First-principles data

Compound  Symmetry  Method  Result  measured
3C-SiC  F-43m  HSE06  NAC-corrected ω_max at Γ 995 1/cm; long-wavelength LO phonon frequency ω_LO 995 1/cm  zone-centre LO phonon 120.5 meV (β, 300 K)
MnNi  P4/mmm  BLYP  unit-cell parameter a 2.598 angstrom; cell length c 3.627 angstrom  a = 2.6, c = 3.55 Å (L1_0, small primitive tetragonal cell)